First-principles data

Task: estimate the DFT-PBEsol result for scandium tantalate (P-4m2) (using the VTaO4 cell parameters).
Answer: average electron effective mass 0.62 m0